First-principles data

YSc2RhGa3Ge2 in Amm2 by r²SCAN -> resistivity–mean free path product along the worst axis 37.2 ×10⁻¹⁶ Ω m²
BaAu4Si2 in Cmmm by r²SCAN -> resistivity–mean free path product along the worst axis 15.5 ×10⁻¹⁶ Ω m²
FeNi2 in I41/amd by r²SCAN -> resistivity–mean free path product along the worst axis 10.7 ×10⁻¹⁶ Ω m², spin polarization of the current 85 %
YZrNi2 in P21/m by r²SCAN -> resistivity–mean free path product along the worst axis 21.7 ×10⁻¹⁶ Ω m²
ZrAl in Pbcm by r²SCAN -> resistivity–mean free path product along the worst axis 42.0 ×10⁻¹⁶ Ω m²
Ca3Ni3Si2 in Pnma by r²SCAN -> resistivity–mean free path product along the worst axis 89.8 ×10⁻¹⁶ Ω m²
Li2ZnSi in P63/mmc by r²SCAN -> resistivity–mean free path product along the worst axis 138 ×10⁻¹⁶ Ω m²
RbPaPo3 in P63/mmc by r2SCAN+rVV10 -> resistivity–mean free path product along the worst axis 498 ×10⁻¹⁶ Ω m²